First-principles data

Q: What does DFT-PBEsol give for Ca1 In4 Zn1 (Cmcm)?
A: The average volume per atom is 24.0 Å3/atom.

Q: What does PET-OMat-S (machine-learned potential) give for Ag2 S2 Sc1 Se4 Sr2 Y1 (C2/m)?
A: The average volume per atom is 24.1 Å3/atom.

Q: What does EAM (force field) give for FePd8Cu2 (C2/m)?
A: The average volume per atom is 14.0 Å3/atom.

Q: What does MACE-MPA-0 (machine-learned potential) give for Cd3 In1 Ir2 Sr4 (Cm)?
A: The average volume per atom is 29.2 Å3/atom.

Task: estimate the DFT-r2SCAN result for Co2 Mg1 V1 (P4/mmm).
Answer: average volume per atom 12.9 Å3/atom

Task: estimate the DFT-PBEsol result for Sr2Ag2PBi (P3m1).
Answer: average volume per atom 25.8 Å3/atom

Q: What does DFT-r2SCAN give for ZrCo2P2 (Fmmm)?
A: The average volume per atom is 12.6 Å3/atom.

Q: What does DFT-PBEsol give for Sc2FeAl4Ge2 (I4/mmm)?
A: The average volume per atom is 16.7 Å3/atom.